First-principles data

the learned potential PET-MAD, at its own relaxed structure and not DFT's predicts that As1 Au1 Ca1 (I41md, #109) has a volume in a learned potential, at its own relaxed structure of 23.12 Å³ per atom, a formation energy in a learned potential, at its own relaxed structures of -0.921 eV per atom and an energy above rivals in a learned potential, at its own relaxed structures of 59 meV per atom.
r²SCAN+D4 gives the Ag1 Bi1 Li2 (201) surface (Pnma, #62) a work function of 2.77 eV.
DFT (r2SCAN) predicts that Cd6 Mg1 Na1 (P-6m2, #187) has a net moment of 0.00 μB/atom.
r²SCAN+U predicts that Cu1 La1 O6 Ru1 Sr1 (Pc, #7) has a net moment per magnetic atom with spins free to turn of 0.00 μB.